{"compound": "SiCl4(ads) → SiCl3(ads) + Cl(ads) on Si-terminated RhSi(011), MnP structure with axes b < a < c, at an F precoverage of 10.1 nm⁻²", "system": "1.58 nm² cell", "method": "RPBE//rev-vdW-DF2", "remark": "the layer has a lower arrangement that the search missed; the saddle has no imaginary mode on a rigid slab; the surface itself rearranges; counts from the reactant's rearranged layer; the top may be too high, as its layer is in a higher form than the reactant's; may include a further rebuilding of the surface; the saddle is mainly another motion than the bond's breaking", "energy of the transition state relative to the gas-phase reactant [eV]": 2.97, "energy of the transition state less that on the clean surface, both relative to the gas [eV]": 1.54}
{"compound": "dissociation of Co(CH2CHCH2)(CO)3* into Co(CH2CHCH2)(CO)2* and CO* on the Si-terminated CoSi2(111) slab precovered by CH3 at 5.4 per nm²", "system": "1.49 nm² cell", "method": "r2SCAN+rVV10//rev-vdW-DF2", "remark": "the same calculation in rev-vdW-DF2 missed its lab check on clean surfaces' barriers; the surface itself rearranges; any barrier to entering the layer is left out; only an estimate, as no saddle converged", "energy of the transition state relative to the gas-phase reactant [eV]": -0.79}